Calculated properties

The reaction [C5H7O2]* + Ru(EtCp)(dmpd) → dmpd* + [C5H7O2]Ru(EtCp)* (Ru(EtCp)(dmpd) = (2,4-dimethylpentadienyl)(ethylcyclopentadienyl)ruthenium) at a full inhibitor layer of acetylacetone (enol) (bound by Hacac → C5H7O2* + ½ H2; 3.4 per nm²), less one molecule per cell, on clean TiN(100) (1.78 nm² surface unit cell, gas-phase pressure of 10 Pa) was studied in transition-state theory on r²SCAN+rVV10 (remark: not checked against measurements; a structure isn't fully relaxed; from a constrained structure, not a true saddle; its electronic state is in doubt; with estimated vibrations), where its log10 of the attempt frequency for reaction from the adsorbed state in s⁻¹ at 250 °C equals 13.6 and its common logarithm of the forward reaction rate coefficient (per second, from the adsorbed state) at 250 °C equals -37.6.
Within transition-state theory on r²SCAN+rVV10, the reaction N-H* + Mo(PhEt)2 → N-Mo(PhEt)(PhEt·H)* (Mo(PhEt)2 = bis(ethylbenzene)molybdenum) on amorphous Si3N4 with 4.3 NH2 and 4.3 NH per nm² (1.16 nm² cell, gas at 10 Pa) (remark: this method missed its lab check on sticking probabilities; a lower path may exist; crowded by its periodic images; its edge-sharing tetrahedra may be unusually reactive; one patch of a glass that a learned potential made; the slab has a lower form; with estimated vibrations) is found to have a log10 of the attempt frequency for reaction from the adsorbed state in s⁻¹ at 250 °C of 11.1 and a common logarithm of the forward reaction rate coefficient (per second, from the adsorbed state) at 250 °C of -7.1.
Within transition-state theory on r²SCAN+rVV10, the reaction Hf(NMe2)4 → Hf(NMe2)3* + NMe2* (Hf(NMe2)4 = tetrakis(dimethylamido)hafnium) at a full inhibitor layer of butylphosphonic acid (bound by BuPO3H2 → PC4H10O3* + ½ H2; 5.9 per nm²), less one molecule per cell, on bare Mo(110) (1.54 nm² cell, gas at 10 Pa) (remark: not checked against measurements; a structure isn't fully relaxed; a surface atom is drawn up, over an unknown barrier; from a constrained structure, not a true saddle; the inhibitors move aside, over an unknown barrier; the reference layer relaxed to a lower form; with estimated vibrations) is found to have a log10 of the attempt frequency for reaction from the adsorbed state in s⁻¹ at 250 °C of 9.0 and a common logarithm of the forward reaction rate coefficient (per second, from the adsorbed state) at 250 °C of -79.3.
The reaction [CH3O3S]* + Ru(tmm)(CO)3 → [CH3O3S]Ru(tmm)(CO)2* + CO (Ru(tmm)(CO)3 = tricarbonyl(trimethylenemethane)ruthenium) at a full inhibitor layer of methanesulfonic acid (bound by MeSO3H + OH* → CH3SO3* + H2O; 0.7 per nm²) on amorphous SiO2 with a methylated surface, used as a model of SiOCH, having 2.8 Si-CH3 and 1.4 OH per square nanometer (1.45 nm² surface unit cell, gas-phase pressure of 10 Pa) was studied in transition-state theory on r²SCAN+rVV10 (remark: not checked against measurements; an unconfirmed saddle; one patch of a glass that a learned potential made; the slab may have a lower form; with estimated vibrations), where its log10 of the attempt frequency for reaction from the adsorbed state in s⁻¹ at 250 °C equals 13.1 and its common logarithm of the forward reaction rate coefficient (per second, from the adsorbed state) at 250 °C equals -5.4.